First-principles data

With r2SCAN, we obtain for Ga3AlNAs3 (space group Pmm2) a lattice parameter along the a axis of 3.814 Å, a b-axis lattice constant of 3.818 Å, a c lattice constant of 10.67 Å, a mass density of 5.074 g cm⁻³ and a nearest-neighbor distance averaged over all atoms of 2.299 Å.

Calculations on the Pt-Co compound PtCo2 (space group Cmcm, No. 63) with r2SCAN yield a lowest optical phonon frequency at Γ (imaginary shown as negative) of 86.62 1/cm.

With PBEsol, we obtain for tin(IV) sulfide (space group Pbcn, No. 60) a formation energy from the elements of -0.28 eV per atom. As measured, SnS2 (P-3m1) has a formation enthalpy of -153.6 kJ/mol (298 K).

Calculations on the Zr-V-Co compound ZrVCo (space group Imma, No. 74) with MS1 yield an average volume per atom of 14.9 Å^3/atom.